Calculated properties

## CuPt-type In0.5Ga0.5As, neutral antisite gallium on the indium sublattice, 28-atom supercell, referenced to the pure elements
DFT (PBE) results
remark: doubtful: it includes the strain energy of another functional's geometry
formation enthalpy: -0.48 eV

## MgZn5O6 (Cm), neutral H interstitial, 24-atom cell, from the pure elements
PBE+D3(BJ) results
remark: doubtful: it includes the strain energy of another functional's geometry
formation enthalpy: 1.27 eV

## RuRhAgAl (F-43m), neutral Ru vacancy, 32-atom cell, from the pure elements
DFT (PBE) results
formation enthalpy: -0.67 eV

## HfAl (P4/mmm), neutral aluminum-site vacancy, Al-rich limit, 32-atom supercell
r2SCAN meta-GGA results
formation enthalpy: 2.76 eV